{"compound": "Y2Ga3", "space_group": "Fdd2", "method": "r2SCAN meta-GGA", "second-order elastic constant C44 [GPa]": 51.3, "second-order elastic constant C55 [GPa]": 48.7, "second-order elastic constant C66 [GPa]": 40.8}
{"compound": "YAg4Au", "space_group": "F-43m", "method": "r2SCAN meta-GGA", "second-order elastic constant C11 [GPa]": 138, "second-order elastic constant C12 [GPa]": 83.9, "second-order elastic constant C44 [GPa]": 28.8}
{"compound": "SrCaIr4", "space_group": "F-43m", "method": "r2SCAN meta-GGA", "second-order elastic constant C11 [GPa]": 237, "second-order elastic constant C12 [GPa]": 135, "second-order elastic constant C44 [GPa]": 72.4}
{"compound": "Co7Ga3", "space_group": "C2/m", "method": "r2SCAN meta-GGA", "second-order elastic constant C46 [GPa]": -27.1}
{"compound": "BaLaAuSi3", "space_group": "Fmmm", "method": "r2SCAN meta-GGA", "second-order elastic constant C44 [GPa]": 46.1, "second-order elastic constant C55 [GPa]": 60.3, "second-order elastic constant C66 [GPa]": 41.5}
{"compound": "Ho2CoGe2", "space_group": "C2/m", "method": "r2SCAN meta-GGA", "second-order elastic constant C11 [GPa]": 175, "second-order elastic constant C12 [GPa]": 66.2, "second-order elastic constant C13 [GPa]": 45.4, "second-order elastic constant C22 [GPa]": 193, "second-order elastic constant C23 [GPa]": 58.0, "second-order elastic constant C33 [GPa]": 187}
{"compound": "DyMoO4Br", "space_group": "P-1", "method": "r2SCAN meta-GGA", "second-order elastic constant C44 [GPa]": 11.9, "second-order elastic constant C55 [GPa]": 29.2, "second-order elastic constant C66 [GPa]": 13.5, "second-order elastic constant C14 [GPa]": -8.9, "second-order elastic constant C15 [GPa]": 10.1, "second-order elastic constant C16 [GPa]": 11.9}
{"compound": "Y3Pt8Ag", "space_group": "R3m", "method": "r2SCAN meta-GGA", "second-order elastic constant C11 [GPa]": 283, "second-order elastic constant C12 [GPa]": 133, "second-order elastic constant C13 [GPa]": 113, "second-order elastic constant C33 [GPa]": 283, "second-order elastic constant C44 [GPa]": 61.6, "second-order elastic constant C14 [GPa]": -13.9}